Simulation summary

| Crystal | Symmetry | Theory | Remark | E_mix (ref. In₆GaAs₃Sb₄ and In₆GaP₃Sb₄, both Cm) [meV/atom] |
|---|---|---|---|---|
| monoclinic In₆GaAsP₂Sb₄ | Cm, No. 8 | BEEF-vdW | doubtful: it includes the strain energy of another functional's geometry | -2.498 |